Calculated properties

## B1-phase Al0.83Sc0.17N with Ga occupying 16.7% of cation sites, zero stress, one Al32Sc8Ga8N48 special quasirandom structure (SQS)
r2SCAN+rVV10 results
Al effective coordination number: 5.9
average bond distance of Al to its bonded neighbors: 2.049 Å
Sc effective coordination number: 5.9
average bond distance of Sc to its bonded neighbors: 2.150 Å
Ga effective coordination number: 5.9
average bond distance of Ga to its bonded neighbors: 2.095 Å

## gaseous SiHCl, name: chlorosilylene
ωB97X-D3(BJ) results
harm. freq. (mode 1/3, ascending): 536 cm-1
harm. freq. (mode 2/3, ascending): 834 cm-1
harm. freq. (mode 3/3, ascending): 2063 cm-1